DFT results

Task: estimate the HSE06@PBE result for triclinic BiPF$_{10}$ [P$\bar{1}$] (+3% biaxial strain parallel to (010)).
Answer: calculated smallest valence-to-conduction band gap at the same k-point 3.930 eV

Task: estimate the DFT (PBEsol) result for tetragonal CuTlO [P4$_3$22].
Answer: average electron effective mass 0.66 m0